Simulation summary

| formula | symmetry | theory | remark | N(E) within ~0.4 eV of E_F [states/eV per atom] |
|---|---|---|---|---|
| L10 CuNi | - | r2SCAN+rVV10 | doubtful | 1.051 |
| TaNbAl6 | Cmmm | r2SCAN meta-GGA | - | 0.138 |